At the r2SCAN ΔSCF on r2SCAN+rVV10 geometries level, a surface Ti atom (bonded to H and 8 Si; 0.1 Å below the adsorbate-free surface's top heavy atom) beside intact adsorbed W(NtBu)2(NMe2)2 on bare C54-TiSi2(001) (coverage 0.64 per nm²) (remark: its lab check passed, but had no case like this; the thin slab distorts; the surface is metastable, as it has a lower form; partly dissociated, with a bond stretched by over 18%; its calibration, in a metal, may not carry over; a bond of the surface opens) shows a Ti 2p3/2 core-level binding energy relative to EF (calibrated against one experimental peak) of 453.58 eV.